| Crystal | Symmetry | Case | Theory | Remark | Principal ¹⁷⁷Hf hyperfine value (smallest in size) [MHz] | Principal ¹⁷⁷Hf hyperfine value (middle in size) [MHz] | Principal ¹⁷⁷Hf hyperfine value (largest in size) [MHz] |
|---|---|---|---|---|---|---|---|
| monoclinic HfO2 | P21/c | Br on O's site, charge 0, spin 1/2, on the O site with 3 Hf at a mean 2.08 Å, about C1 symmetry, nucleus: Hf with 6 O at 2.08 to 2.24 Å and 1 Br at 2.49 Å, with the most spin | HSE06 hybrid DFT | hardly checked against measurements for such a metal; the orbital term is left out, and may be large; the isotropic part lacks core polarization | -12.0 | -25.1 | -40.6 |